Calculated properties

Calculations on Au diffusion along the Cu(111)/Ti-terminated TiN(111) coincidence interface (matched at 4:3 surface cells, rotated by 30°, TiN strained by -2.4% and -2.4%) with DFT (PBEsol) (remark: the same calculation in r2SCAN missed its lab check; an idealized interface) yield a migration barrier of the pair of substitutional Au and a vacancy on Cu sites (along [-101]) of 0.74 eV and a migration barrier of the pair of substitutional Au and a vacancy on Cu sites (along [1-21]) of 0.74 eV.